DFT results

crystal	symmetry	system	functional	remark	result
SiClCH3(ads) → CH3(ads) + SiCl(ads) on mixed-terminated (Si/Ti) Ti5Si3(0001)	-	-	RPBE//rev-vdW-DF2	the program warned about an electronic state	activation energy (E_a) relative to the adsorbed reactant state 1.36 eV
outward diffusion of F at the Si-terminated C54-TiSi2(111) surface	-	axes a < b < c, the most weakly bound atom of an adsorbed layer of 4.4 F atoms/nm² (3 per cell), with the others left on the surface, from its most stable site up to 2.15 Å deep to that on the surface	rev-vdW-DF2	not checked against measurements; the clean surface is partly reconstructed; a lower route may have been missed; the saddle leads to a state with another adatom moved; not the effective barrier, as the route passes a lower minimum that would trap the atom	saddle-point energy relative to the initial site, ZPE not included 0.02 eV
4H-SiC	-	defect pair of an Al dopant on a Si site and interstitial C, 4H polytype, charge state +3, point group Cs	RPBE at r²SCAN's lattice	further local modes may be missing	mean separation of the defect's carbon atom from 2 neighbouring carbon atoms 1.348 Å; average Al–C bond length over 2 bonds to the defect Al 1.870 Å
CH2CO adsorbed on Ir(100)	-	-	rev-vdW-DF2	this method missed its lab check on binding energies	free energy of adsorption with harmonic vibrational contributions at 200 °C and 10 Pa -0.97 eV; free energy of adsorption with harmonic vibrational contributions at 300 °C and 10 Pa -0.68 eV; free energy of adsorption with harmonic vibrational contributions at 400 °C and 10 Pa -0.40 eV
Al(CH3)3* → Al(CH3)2* + CH3* over RhAl(110) terminated by Al and Rh, CH3 precoverage 7.9 nm⁻²	-	surface cell area 1.01 nm²	optB88-vdW//rev-vdW-DF2	the same calculation in rev-vdW-DF2 missed its lab check on clean surfaces' barriers; the barrier may be too high, as the path starts above the reactants' lowest state	reverse activation energy relative to the separately adsorbed products 0.37 eV; transition-state energy relative to the gas-phase reactant 1.18 eV
the gas-phase ligand exchange Ta((CH3)3CN)(N(CH3)2)3 + Al(CH3)2Cl → Ta((CH3)3CN)(N(CH3)2)2Cl + Al(N(CH3)2)(CH3)2	-	-	ωB97X-D3(BJ)	-	length of the reacting Ta–N bond in the first reactant 2.00 Å; first-reactant Mayer bond order for the Ta–N bond that undergoes reaction 1.06; Hirshfeld charge of Ta in the first reactant 0.67 e; Al–Cl interatomic distance for the bond undergoing reaction in the second reactant 2.11 Å; Mayer's bond order for the reacting aluminum-chlorine bond in the second-listed reactant 1.14; Hirshfeld partial charge on the Al atom of the second reactant 0.58 e
the aqueous cleavage of the Ga-O bond of Ga(OH)2(H2O)-OGa(OH)2(H2O) (a cluster model of Ga2O3) by acid hydrolysis with H3O⁺	-	3 further explicit waters, etchant at 1 mol/L, hydrolysis	LC-ωPBE-D3(BJ)/SMD//B3LYP-D4	this method missed its lab check; includes the metal's uptake of water; the metal may hold too few waters; forms with a further bridge, which can be much lower, were left out	reactant-complex free energy at 25 °C, referenced to the free reactants -11.5 kJ/mol; activation free energy ΔG‡ for breaking the Ga-O bond at 25 °C (referenced to infinitely separated reactants) 24.5 kJ/mol; relative free energy of the product complex (PC) at 25 °C, with the sum of the isolated reactants set to zero -0.5 kJ/mol
AlIr	No. 221	vacancy-mediated migration of Na, occupying the Ir lattice site, associated with a missing Ir atom	PBEsol on r²SCAN geometries	the same calculation in r2SCAN missed its lab check; an upper bound	extrinsic diffusion activation energy (fixed vacancy concentration) 4.89 eV